Simulation summary

r2SCAN+rVV10 gives the reaction GeCl2(g) → GeCl2* (addition to dangling bonds; the Ge atom bridges the two sites) at two bonded surface atoms (bare Ge and bare Ge) on otherwise H-terminated Si(110) (1.25 nm² surface cell) a Ge-Ge distance at the transition state (a bond that the reaction forms, shorter of two) of 2.66 Å, a Ge-Ge distance at the transition state (a bond that the reaction forms, longer of two) of 3.24 Å and a lower bound on the transition state's imaginary frequency of 41 cm-1.

r2SCAN+rVV10 gives the etch step (*Ge)2GeCl2 → the surface without it + GeCl2(g) (GeCl2 leaving; once the site has reacted with 1 HCl) on Cl-terminated Ge(111) with one Cl per top-layer Ge atom (1.25 nm² surface cell) (remark: includes the strain of a crowded layer) a Ge-Ge distance at the transition state (a bond that the reaction breaks, shorter of two) of 3.19 Å, a Ge-Ge distance at the transition state (a bond that the reaction breaks, longer of two) of 3.20 Å and a lower bound on the transition state's imaginary frequency of 64 cm-1.